Simulation summary

Formula	Space group	Functional	Result
Ca2EuCu2O4Cl2	I4/mmm	r²SCAN+U	V_zz at the Ca nucleus 0.31 ×10²¹ V/m²; quadrupole asymmetry parameter for calcium 0.08; absolute value of the nuclear quadrupole coupling constant of calcium 0.304 MHz; Ca NQR frequency ν_NQR (highest line) 0.065 MHz; V_zz at the Cu nucleus 1.60 ×10²¹ V/m²; quadrupole asymmetry parameter for copper 0.13
monoclinic SrLaZnRuO₆	No. 7	DFT (r2SCAN)	V_zz at the Ru nucleus -0.49 ×10²¹ V/m²; quadrupole asymmetry parameter for ruthenium 0.40; absolute value of the nuclear quadrupole coupling constant of ruthenium 5.41 MHz; Ru NQR frequency ν_NQR (highest line) 1.57 MHz
orthorhombic TaNb₂O₇F	No. 65	DFT (r2SCAN)	V_zz at the Ta nucleus 46.3 ×10²¹ V/m²; quadrupole asymmetry parameter for tantalum 0.65; absolute value of the nuclear quadrupole coupling constant of tantalum 3547 MHz; Ta NQR frequency ν_NQR (highest line) 726 MHz; V_zz at the Nb nucleus -15.7 ×10²¹ V/m²; quadrupole asymmetry parameter for niobium 0.83
Cs2MgZnAs2	Ibam	r²SCAN+rVV10	V_zz at the Cs nucleus 1.70 ×10²¹ V/m²; quadrupole asymmetry parameter for cesium 0.95; absolute value of the nuclear quadrupole coupling constant of cesium 0.141 MHz; Cs NQR frequency ν_NQR (highest line) 0.027 MHz; V_zz at the Mg nucleus 0.67 ×10²¹ V/m²; quadrupole asymmetry parameter for magnesium 0.62
monoclinic Cu2GeS3	Cc	DFT (r2SCAN)	V_zz at the Ge nucleus -7.62 ×10²¹ V/m²; quadrupole asymmetry parameter for germanium 0.71; absolute value of the nuclear quadrupole coupling constant of germanium 36.1 MHz; Ge NQR frequency ν_NQR (highest line) 5.76 MHz
tetragonal BaLaTi₂O₆	No. 123	r²SCAN+U	V_zz at the Ba nucleus 3.01 ×10²¹ V/m²; quadrupole asymmetry parameter for barium 0.00; absolute value of the nuclear quadrupole coupling constant of barium 17.2 MHz; Ba NQR frequency ν_NQR (highest line) 8.59 MHz; V_zz at the La nucleus -1.09 ×10²¹ V/m²; quadrupole asymmetry parameter for lanthanum 0.00
monoclinic C₁₄H₁₅NO₇	No. 4	r²SCAN+rVV10	V_zz at the N nucleus 5.42 ×10²¹ V/m²; quadrupole asymmetry parameter for nitrogen 0.97; absolute value of the nuclear quadrupole coupling constant of nitrogen 2.68 MHz; N NQR frequency ν_NQR (highest line) 2.66 MHz
La2Ni3PtGe4	P-4m2	DFT (r2SCAN)	V_zz at the La nucleus 2.04 ×10²¹ V/m²; quadrupole asymmetry parameter for lanthanum 0.73; absolute value of the nuclear quadrupole coupling constant of lanthanum 10.2 MHz; La NQR frequency ν_NQR (highest line) 2.06 MHz